Computed values

With r2SCAN+rVV10, we obtain for ZnB4N4 (P-6m2) a density of 3.09 g/cc, an E_hull (compound itself excluded from the hull) of 37 meV/atom, an energy of cohesion of 6.34 eV per atom and a density of states at the Fermi level of 0.04 per eV per atom. With AMSET without the carriers' screening of phonons (r2SCAN's bands fitted to HSE06's, with spin-orbit coupling), we obtain for BiGaGe2Te6 (R3) (temperature: 600, bands: hse06, carriers: holes, doping: 19) a p-type Seebeck coefficient S (10¹⁹ cm⁻³, 600 K, AMSET) of 423 uV/K. With PBEsol, with the gap widened to HSE06's, we obtain for HgCd2BeTe4 (Pmm2) (carriers: holes) an electronic part of the relative permittivity after widening the bandgap to that of HSE06 of 8.3 and a static relative permittivity εr with the bandgap opened to match HSE06 of 12.1. Calculations on ordered Zn6Ga0.5Al1.5Sb4Te5 (P1) with G₀W₀@r2SCAN (with r2SCAN's spin-orbit coupling added) yield a theoretical lowest direct energy gap at the G0W0 level including spin–orbit interaction of 1.78 eV and a smallest vertical gap minus band gap by single-shot GW including spin-orbit effects of 0.07 eV.